Computed values

MgZn5S6 (P3m1, No. 156) was studied in DFT (PBEsol), where its ΔEf equals -0.91 eV/atom.